With r2SCAN, we obtain for PrMnB4 (space group Pbam) a C44 of 160 GPa, a C55 of 162 GPa and a C66 of 164 GPa.
Calculations on tetragonal CMgRuY2 (space group P4/mmm) with r2SCAN yield a C11 of 206 GPa, a C12 of 18.2 GPa, a C13 of 48.1 GPa, a C33 of 348 GPa, a C44 of 55.3 GPa and a C66 of 31.1 GPa.
With r2SCAN, we obtain for Cs2LiVO4 (space group Cmc21) a C44 of 5.6 GPa, a C55 of 6.4 GPa and a C66 of 11.0 GPa.
Calculations on rhombohedral IrO12Y6 (space group R-3) with r2SCAN yield a C15 of 3.7 GPa.
Calculations on monoclinic CaLaN4 (space group C2) with r2SCAN yield a C11 of 161 GPa, a C12 of 60.4 GPa, a C13 of 54.9 GPa, a C22 of 112 GPa, a C23 of 64.6 GPa and a C33 of 130 GPa.
With r2SCAN, we obtain for monoclinic Ca2HfN4Ti (space group P2/m) a C11 of 389 GPa, a C12 of 94.2 GPa, a C13 of 77.4 GPa, a C22 of 387 GPa, a C23 of 78.7 GPa and a C33 of 393 GPa.
Calculations on Hf3N4 (space group C2/m) with r2SCAN yield a C46 of 14.4 GPa.
Calculations on cubic MnS8Y6 (space group Fm-3m) with r2SCAN yield a C11 of 208 GPa, a C12 of 27.0 GPa and a C44 of 35.1 GPa.